DFT results

crystal, symmetry, case, experimental value, functional, remark, result
Na7LiB4O10, P1, -, -, LDA, doubtful, hole mass (harmonic mean over directions) 6.512 m_e
Ta5Sb2As2, C2/m, -, -, PBEsol, -, mean distance from As to its 6 nearest neighbours 2.653 Å; mean distance from Sb to its 6 nearest neighbours 2.880 Å
MgSnI4Br2, -, 2D sheet, -, LAK, -, electron affinity 5.08 eV
TaNb6C7, R-3m, "substitutional Bi on the Nb site (Bi_Nb) (site 1 of 3), with 16.7% bismuth", -, r2SCAN, "doubtful: the average over energy may be far from the value at the Fermi level itself, and can even change the other way", density of states within about 0.4 eV of the Fermi level 0.331 states/eV per atom
BaPtAs, P213, -, -, PBE, -, density of states within about 0.4 eV of the Fermi level 0.431 states/eV per atom
Na3As-type Na3P, -, "(0001) surface, 13.2 Å thick", -, LDA, -, electron affinity 1.80 eV
SiO2, C2, "substitutional H on the O site (H_O) (site 4 of 5), sublattice concentration 1/16", -, PBE, -, net spin moment of the cell 1 μB; largest spin moment on one atom 0.203 μB
rock-salt LiCl, Fm-3m, -, density = 2.1 g/cm³ (298 K), r2SCAN, -, density 2.156 g/cm³
L10 IrV, P4/mmm, "(110) surface, 5.8 Å thick", -, r2SCAN, -, computed band gap 0.00 eV
AlOCl, Pmmn, -, -, HSE06@PBE, -, computed band gap 7.44 eV
RuIr, P-6m2, -, -, PBEsol, -, lattice constant a 2.711 Å; lattice constant c 4.299 Å; density 17.80 g/cm³; mean distance to the nearest neighbour 2.659 Å; shortest distance between two atoms 2.659 Å
CuPt-ordered In0.5Al0.5P, -, "(11-20) surface, 16.2 Å thick", -, PBE, -, electron affinity 4.11 eV
Lu3Pt3In2Sn, Amm2, -, -, PBE, -, density of states within about 0.4 eV of the Fermi level 0.460 states/eV per atom
Si2GeO6, C2, -, -, PBEsol, doubtful, hole mass (harmonic mean over directions) 3.374 m_e
GaAlO3, R3c, -, -, LDA, doubtful: it includes the strain energy of another functional's geometry, formation energy -2.78 eV/atom
FeCoPd, I4mm, "(100) surface, 4.2 Å film", -, PET-OMat-S (machine-learned potential), -, surface energy 1.89 J/m2
ordered Cd0.5Zn0.5S, R3m, "(11-20) surface, 4.0 Å thick", -, HSE03, -, computed band gap 3.21 eV
half-Heusler MgNiBi, -, "(110) surface, 8.9 Å thick", -, PBE, -, mean distance to the nearest neighbour 2.625 Å; distance between the film's outermost nuclei 6.883 Å; shortest distance between two atoms 2.533 Å
hcp Y, P63/mmc, -, "a = 3.647, c = 5.732 Å (hexagonal close packed, 298 K, average of several determinations), density = 4.47 g/cm³ (hcp, 298 K)", PBEsol, -, lattice constant a 3.595 Å; lattice constant c 5.578 Å; density 4.729 g/cm³; mean distance to the nearest neighbour 3.476 Å; mean distance from Y to its 12 nearest neighbours 3.536 Å
RbC8, P6/mmm, "(10-10) surface, 17.1 Å thick", -, PW91, -, work function 2.47 eV
ordered Hg0.5Zn0.5O, P3m1, -, -, PBE, -, lattice constant a 3.404 Å; lattice constant c 5.954 Å
Ti6GaBSb, P-6, "neutral Ti vacancy (14-fold site), 27-atom cell", -, PBE, -, largest shift of a host atom 0.140 Å
NiFe, C2/m, "(100) surface, 12.4 Å thick", -, PBE, -, magnetic moment 1.68 μB/atom
InGa2P3, Imm2, "(010) surface, 11.8 Å film", -, HSE06@PBE, -, ionization potential 5.70 eV